DFT results

DFT-r2SCAN gives ordered Ga₀.₅Al₀.₅Sb in C2 a theoretical energy gap of 0.64 eV.
DFT-PBEsol predicts that the In₃PAsSb(100) surface in Imm2 (8.7 Å thick layer) has a theoretical energy gap of 0.64 eV.